Task: estimate the DFT (LDA) result for As1 Cd2 Ge2 P3 (C2).
Answer: V/N 22.2 Å³/atom

Task: estimate the HSE06+D3(BJ) result for the vanadium sulfide V3S2 (I4/mmm).
Answer: V/N 12.7 Å³/atom

Q: What does DFT-PBEsol give for Ge1 O4 Ti1 (Cc)?
A: The V/N is 21.1 Å³/atom.

Task: estimate the HSE06+D3 result for 2H-CrS2 (P63/mmc).
Answer: V/N 16.0 Å³/atom